Calculated properties

* H interstitial near the SiO2/Si(001) interface (model 2), 1.2 Å into the Si from interface 1, bonded to 2 Si at charge +1, bonded to 1 O at charge -1: HISS (remark: one site in one model; shallow levels aren't counted; the H stays a proton, with its electrons on the stack's own atoms) thermodynamically stable charge state with the Fermi level at the Si valence band maximum 1 e, thermodynamically stable charge state for EF at the Si CBM -1 e
* missing O atom near the interface of a Si2N2O film on Si(001), site in the amorphous Si2N2O film, 0.3 Å off interface 1, CN = 2 (Si): HISS (remark: one site in one model; shallow levels aren't counted; includes a wider rearrangement of the stack) thermodynamically stable charge state with the Fermi level at the Si valence band maximum 2 e, thermodynamically stable charge state for EF at the Si CBM 0.00 e
* missing Si atom close to the Si4O5N2/Si(001) heterointerface, 1.0 Å deep in the Si from interface 1, site with 1 O and 3 Si bonds: DFT-HSE06 (remark: one site in one model; shallow levels aren't counted) thermodynamically stable charge state with the Fermi level at the Si valence band maximum 1 e, thermodynamically stable charge state for EF at the Si CBM 0.00 e
* H interstitial near the interfaces of a HfO2/SiO2/Si(001) gate stack, within the amorphous SiO2 layer, 1.3 Å from its boundary with the upper (001) face of Si (interface 1), q = +1: bound to 1 Si, q = -1: bound to 1 Si: TASK (remark: one site in one model; shallow levels aren't counted; its rebonding leaves an atom further out short of a bond) thermodynamically stable charge state with the Fermi level at the Si valence band maximum 1 e, thermodynamically stable charge state for EF at the Si CBM -1 e